First-principles data

## a-SiO2/a-InGaZnO4 interface with a nearby oxygen vacancy, site in the amorphous SiO2 film, 0.3 Å off interface 1, bonds to 1 indium, 1 silicon and 1 zinc
HSE06 results
remark: one site in one model; one charge is only metastable; a nearby site is lower; a lower state of another sort isn't counted; not converged with the cell's size; this method missed its lab check
(+2/+1) charge transition level above the VBM of amorphous InGaZnO4: 2.99 eV
trap level (+2/+1) below EC of a-InGaZnO4: -0.37 eV
(+2/+1) charge transition level above the VBM of amorphous SiO2: 3.39 eV
trap level (+2/+1) below EC of a-SiO2: 4.08 eV
(+2/0) charge transition level above the VBM of amorphous InGaZnO4: 2.69 eV
trap level (+2/0) below EC of a-InGaZnO4: -0.07 eV

## defect complex of an oxygen vacancy and an added nitrogen atom near the a-Al2O3/a-InGaZnO4 heterointerface, 2.0 Å deep in a-Al2O3, measured from interface 2
r2SCAN results
remark: one site in one model; the glass itself may hold the carrier; its depth differs with its charge; the same calculation in HSE06 missed its lab check
(+2/+1) charge transition level above the VBM of amorphous InGaZnO4: 0.44 eV
(+1/0) charge transition level above the VBM of amorphous InGaZnO4: 0.92 eV